Calculated properties

At the r²SCAN, with a core hole level, ZrAu3 [Pmmn] (element: Au) shows a mean Au 4f7/2 binding energy with a core hole of 84.61 eV and a range of the Au 4f7/2 binding energies over the sites of 0.00 eV. At the r²SCAN, with a core hole level, CsAu3 [I4_1/amd] (element: Au) shows a mean Au 4f7/2 binding energy with a core hole of 84.23 eV and a range of the Au 4f7/2 binding energies over the sites of 0.03 eV.